When Ba2ZnCoO2Te2 (space group P3m1) is calculated with r2SCAN+rVV10, the V/N is 25.1 Å³/atom.
When Fr2NaIrF6 (space group Fm-3m) is calculated with hybrid DFT (HSE06), the calculated direct band gap is 4.42 eV, the calculated electronic band gap E_g with SOC included is 4.11 eV and the calculated minimum direct band gap with spin-orbit coupling is 4.11 eV.